First-principles data

Q: What does hybrid DFT (HSE06) give for fluorine replacing oxygen next to fluorine replacing oxygen in α-Al₂O₃ (R-3c, #167) (in its lowest form at each charge) (remark: not checked against measurements)?
A: The relaxation volume (charge -2, Fermi level at the valence band top) is 14.9 Å³, the relaxation volume (charge -2, Fermi level at the conduction band bottom) is -1.5 Å³, the slope of the formation energy with tensile biaxial strain in the (001) plane (charge -2, Fermi level at the valence band top) is -615 meV/%, the slope of the formation energy with tensile strain under uniaxial stress along [100] (charge -2, Fermi level at the valence band top, minimum over orientations) is -289 meV/% and the slope of the formation energy with tensile strain under uniaxial stress along [100] (charge -2, Fermi level at the valence band top, maximum over orientations) is -120 meV/%.

Q: What does DFT (r2SCAN) give for phosphorus replacing silicon next to an interstitial oxygen atom in 4H-SiC (P6₃mc, #186) (in its lowest form at each charge) (remark: not checked against measurements)?
A: The relaxation volume (charge -1, Fermi level at the valence band top) is 7.4 Å³, the relaxation volume (charge -1, Fermi level at the conduction band bottom) is 7.1 Å³, the slope of the formation energy with tensile biaxial strain in the (001) plane (charge -1, Fermi level at the valence band top) is -147 meV/%, the slope of the formation energy with tensile strain under uniaxial stress along [100] (charge -1, Fermi level at the valence band top, minimum over orientations) is -67 meV/% and the slope of the formation energy with tensile strain under uniaxial stress along [100] (charge -1, Fermi level at the valence band top, maximum over orientations) is -43 meV/%.

Q: What does DD-r2SCAN give for Na on Mg's site next to a vacancy of O in MgO (Fm-3m) (in its lowest form at each charge) (remark: not checked against measurements)?
A: The relaxation volume (charge -1, Fermi level at the valence band top) is 7.3 Å³, the relaxation volume (charge -1, Fermi level at the conduction band bottom) is -3.1 Å³, the slope of the formation energy with tensile biaxial strain in the (001) plane (charge -1, Fermi level at the valence band top, minimum over orientations) is -140 meV/%, the slope of the formation energy with tensile biaxial strain in the (001) plane (charge -1, Fermi level at the valence band top, maximum over orientations) is -102 meV/%, the slope of the formation energy with tensile strain under uniaxial stress along [110] (charge -1, Fermi level at the valence band top, minimum over orientations) is -66 meV/% and the slope of the formation energy with tensile strain under uniaxial stress along [110] (charge -1, Fermi level at the valence band top, maximum over orientations) is -48 meV/%.

Q: What does DFT (r2SCAN) give for the V_Al–B complex in Al₃Sc (Pm-3m, #221) (B next to 4 Al and 4 Sc) (remark: rough, from a coarse k-mesh)?
A: The relaxation volume is -7.3 Å³.

Task: estimate the DFT (r2SCAN) result for the V_Al–Br complex in NiAl (Pm-3m, #221) (Br next to 8 Ni and 6 Al) (remark: rough, from a coarse k-mesh).
Answer: relaxation volume 8.7 Å³

Task: estimate the DD-r2SCAN result for an arsenic vacancy in zincblende AlAs (F-43m, #216) (in its lowest form at each charge) (remark: not checked against measurements).
Answer: relaxation volume (charge -1, Fermi level at the valence band top) -23.8 Å³, relaxation volume (charge -1, Fermi level at the conduction band bottom) -20.9 Å³, slope of the formation energy with tensile biaxial strain in the (001) plane (charge -1, Fermi level at the valence band top, minimum over orientations) 27 meV/%, slope of the formation energy with tensile biaxial strain in the (001) plane (charge -1, Fermi level at the valence band top, maximum over orientations) 311 meV/%, slope of the formation energy with tensile strain under uniaxial stress along [110] (charge -1, Fermi level at the valence band top, minimum over orientations) 13 meV/% and slope of the formation energy with tensile strain under uniaxial stress along [110] (charge -1, Fermi level at the valence band top, maximum over orientations) 153 meV/%

Q: What does DD-r2SCAN give for an oxygen vacancy in o-HfO₂ (Pca2₁, #29) (in its lowest form at each charge) (remark: not checked against measurements)?
A: The relaxation volume (charge +2, Fermi level at the valence band top) is 0.5 Å³, the relaxation volume (charge +2, Fermi level at the conduction band bottom) is 4.1 Å³, the slope of the formation energy with tensile biaxial strain in the (001) plane (charge +2, Fermi level at the valence band top) is -69 meV/% and the slope of the formation energy with tensile strain under uniaxial stress along [100] (charge +2, Fermi level at the valence band top) is -20 meV/%.

Task: estimate the hybrid DFT (HSE06) result for tungsten replacing indium next to a zinc vacancy in InGaZnO₄ (P2/m, #10) (with its cations ordered, in its lowest form at each charge) (remark: not checked against measurements).
Answer: relaxation volume (charge 0) -3.2 Å³

Task: estimate the DFT (r2SCAN) result for Li on Ga's site next to interstitial H in β-Ga2O3 (C2/m) (in its lowest form at each charge) (remark: not checked against measurements).
Answer: relaxation volume (charge +1, Fermi level at the valence band top) 3.7 Å³ and relaxation volume (charge +1, Fermi level at the conduction band bottom) 11.0 Å³

Task: estimate the hybrid DFT (HSE06) result for titanium replacing silicon in beta-Si₃N₄ (P6₃/m, #176) (in its lowest form at each charge) (remark: not checked against measurements).
Answer: relaxation volume (charge -2, Fermi level at the valence band top) 11.7 Å³ and relaxation volume (charge -2, Fermi level at the conduction band bottom) 7.3 Å³

Q: What does DFT (PBEsol) give for beryllium at a substitutional site in body-centered cubic Mo (remark: this method missed its lab check)?
A: The relaxation volume is -4.9 Å³, the slope of the formation energy with tensile biaxial strain in the (110) plane is 93 meV/% and the slope of the formation energy with tensile strain under uniaxial stress along [100] is 42 meV/%.

Task: estimate the DFT (r2SCAN) result for yttrium replacing silicon in alpha-quartz SiO₂ (in its lowest form at each charge) (remark: not checked against measurements).
Answer: relaxation volume (charge -1, Fermi level at the valence band top) 30.5 Å³, relaxation volume (charge -1, Fermi level at the conduction band bottom) 15.6 Å³, slope of the formation energy with tensile biaxial strain in the (001) plane (charge -1, Fermi level at the valence band top) -135 meV/%, slope of the formation energy with tensile strain under uniaxial stress along [100] (charge -1, Fermi level at the valence band top, minimum over orientations) -98 meV/% and slope of the formation energy with tensile strain under uniaxial stress along [100] (charge -1, Fermi level at the valence band top, maximum over orientations) 26 meV/%

Q: What does DFT (r2SCAN) give for Au on Al's site in Al (Fm-3m)?
A: The relaxation volume (216-site supercell) is 0.6 Å³ and the distance from the defect atom to the nearest Al atom is 2.84 Å.

Task: estimate the DFT (r2SCAN) result for rhenium at a substitutional site in Nb (Im-3m, #229).
Answer: relaxation volume (216-site supercell) -4.5 Å³, distance from the defect atom to the nearest Nb atom 2.80 Å and Bader charge of the Re defect atom -1.57 e

Task: estimate the DFT (PBEsol) result for interstitial Pd in diamond cubic Si (Fd-3m) (in the lowest form on its migration path) (remark: the same calculation in r2SCAN missed its lab check).
Answer: relaxation volume (charge 0) 7.2 Å³

Task: estimate the DFT (PBEsol) result for the gallium–vacancy pair in Cu (Fm-3m, #225) (in the lowest form on its migration path) (remark: a rival form or path lies close; this method missed its lab check).
Answer: relaxation volume -1.4 Å³

Task: estimate the hybrid DFT (HSE06) result for antimony replacing hafnium in ordered Hf₀.₅Zr₀.₅O₂ (Pc, #7) (an ordered alloy, in its lowest form at each charge) (remark: not checked against measurements).
Answer: relaxation volume (charge +1, Fermi level at the valence band top) 1.7 Å³, relaxation volume (charge +1, Fermi level at the conduction band bottom) 3.4 Å³, slope of the formation energy with tensile biaxial strain in the (001) plane (charge +1, Fermi level at the valence band top) -48 meV/% and slope of the formation energy with tensile strain under uniaxial stress along [100] (charge +1, Fermi level at the valence band top) -79 meV/%

Q: What does RPBE give for chromium at a substitutional site in fcc Ir (remark: the same calculation in PBEsol missed its lab check)?
A: The relaxation volume is -2.2 Å³, the slope of the formation energy with tensile biaxial strain in the (111) plane is 67 meV/% and the slope of the formation energy with tensile strain under uniaxial stress along [100] is 20 meV/%.

Task: estimate the DFT (PBEsol) result for interstitial Zr in wurtzite AlN (P63mc) (in the lowest form on its migration path) (remark: not checked against measurements).
Answer: relaxation volume (charge +2, Fermi level at the valence band top) 23.4 Å³ and relaxation volume (charge +2, Fermi level at the conduction band bottom) 36.6 Å³

Task: estimate the DD-r2SCAN result for silicon replacing zirconium next to an interstitial fluorine atom in monoclinic ZrO₂ (in its lowest form at each charge) (remark: not checked against measurements).
Answer: relaxation volume (charge -1, Fermi level at the valence band top) 18.1 Å³, relaxation volume (charge -1, Fermi level at the conduction band bottom) 17.7 Å³, slope of the formation energy with tensile biaxial strain in the (001) plane (charge -1, Fermi level at the valence band top) -133 meV/% and slope of the formation energy with tensile strain under uniaxial stress along [100] (charge -1, Fermi level at the valence band top) -139 meV/%

Task: estimate the DFT (r2SCAN) result for phosphorus replacing germanium in zincblende Si₀.₅Ge₀.₅ (an ordered alloy, in its lowest form at each charge) (remark: not checked against measurements).
Answer: relaxation volume (charge +1, Fermi level at the valence band top) -4.9 Å³, relaxation volume (charge +1, Fermi level at the conduction band bottom) -7.7 Å³, slope of the formation energy with tensile biaxial strain in the (001) plane (charge +1, Fermi level at the valence band top) 33 meV/% and slope of the formation energy with tensile strain under uniaxial stress along [110] (charge +1, Fermi level at the valence band top) 16 meV/%

Task: estimate the DFT (r2SCAN) result for oxygen replacing phosphorus in ZB InP (in its lowest form at each charge).
Answer: relaxation volume (charge 0) -19.0 Å³, slope of the formation energy with tensile biaxial strain in the (001) plane (charge 0) 73 meV/% and slope of the formation energy with tensile strain under uniaxial stress along [110] (charge 0) 36 meV/%

Task: estimate the RPBE result for zinc replacing titanium in δ-TiN (remark: not checked against measurements).
Answer: relaxation volume 1.3 Å³, slope of the formation energy with tensile biaxial strain in the (001) plane -32 meV/% and slope of the formation energy with tensile strain under uniaxial stress along [100] -13 meV/%

Q: What does hybrid DFT (HSE06) give for an oxygen vacancy in zircon-type HfSiO₄ (in its lowest form at each charge) (remark: not checked against measurements)?
A: The relaxation volume (charge +2, Fermi level at the valence band top) is 2.3 Å³, the relaxation volume (charge +2, Fermi level at the conduction band bottom) is 10.2 Å³, the slope of the formation energy with tensile biaxial strain in the (001) plane (charge +2, Fermi level at the valence band top) is -47 meV/%, the slope of the formation energy with tensile strain under uniaxial stress along [100] (charge +2, Fermi level at the valence band top, minimum over orientations) is -111 meV/% and the slope of the formation energy with tensile strain under uniaxial stress along [100] (charge +2, Fermi level at the valence band top, maximum over orientations) is 66 meV/%.